Computed values

compound; symmetry; theory; RI at 589 nm (along c); refractive index at 589 nm normal to the bc plane; b-axis refractive index at 589 nm
monoclinic Zr₂Na₅F₁₃; C2/m; r²SCAN shifted to the HSE06 gap; 1.43; 1.44; 1.45